## hydroxylated monoclinic ZrO2(-111), with 4.5 bridging OH per nm², surface O atom (bonded to 3 Zr, and to Hf of the adsorbate; 1.0 Å below the adsorbate-free surface's top heavy atom; one of 2 alike) beside the adsorbed product of the step O-H* + O-Hf(NEtMe)3* → (O)2Hf(NEtMe)2* + HNEtMe (earlier: Hf(NEtMe)4 binds at O-H and loses NEtMe as HNEtMe), coverage 0.75 per nm²
r2SCAN+rVV10 results
remark: the product may have lower forms
O-Zr bond length (min): 2.13 Å
longest O–Zr bond length: 2.36 Å
surface–adsorbate O–Hf bond length: 2.46 Å

## Co at a Σ = 5 (001) twist boundary in fcc Ir, 0.74 nm² per solute atom
r2SCAN meta-GGA results
remark: not checked against measurements
surface binding energy of the solute relative to a substitutional site in bulk Ir, negative for binding, at the most stable site on either fracture surface: -0.25 eV